Simulation summary

Cs2SrPb2Se4 (space group C2/m), -0.5% biaxial strain in the (001) plane; r²SCAN; longest Cs bond length in the first coordination shell: 4.531 Å; relative change in the (001) interplanar spacing: 0.368 %